- Cs₂SrBr₄ [Cmce]: HSE theoretical E_g 5.46 eV